Calculated properties

[r2SCAN meta-GGA] ZnCu2SiTe2Se2 [P1]: direction-averaged hole mass mh (harmonic mean) = 0.286 m_e, formation energy referenced to the P1 phases of Cu2ZnSiTe4 and Cu2ZnSiSe4 = 14.79 meV atom⁻¹
[MS0] Al3Ga3P5Sb [Cm], neutral V_P (site 2 of 5), 36-atom supercell, referenced to the pure elements (remark: doubtful: it includes the strain energy of another functional's geometry): formation enthalpy = 4.55 eV